Crystal; Symmetry; Functional; Result
CuAg4; C2/m; r²SCAN; "reflectance (450 nm) 69 %; reflectance (550 nm) 87 %; reflectance (633 nm) 94 %; reflectance (650 nm) 95 %"
CoSnB2O6; R-3, #148; r²SCAN+U; bulk modulus 169 GPa
C11H15N3O7; P-1, #2; r²SCAN+rVV10; volume 9.0 Å³ per atom
Rb2Zn3ScF12; R-3m; r²SCAN; "interband ε2 (3 eV) 0.13; interband ε2 (5 eV) 0.05"